(10-10)-oriented trigonal CdZn2S3 surface in P31m, 11.7 Å film by SG4 → electron affinity 3.78 eV
(10-10)-oriented trigonal Pb5CdS6 surface in P-3m1, 10.7 Å film by LDA → electron affinity 4.33 eV
WMo2Se3Te3, neutral Te-on-Se antisite (next to 3 Mo) in a sheet, 27-atom cell by GGA-PBEsol (remark: doubtful) → electron affinity 3.55 eV
Zr2TiSn2Se10 in C2/m, sheet, 1 layer by rVV10 → electron affinity 5.56 eV